Simulation summary

bismuth monotelluride (BiTe) (space group P3̄m1, No. 164), Y_{Bi} (site 3 of 3), 1 of 18 replaced
functional: SCAN+rVV10
remark: doubtful: it includes the strain energy of another functional's geometry
substitution energy E_sub: -0.75 eV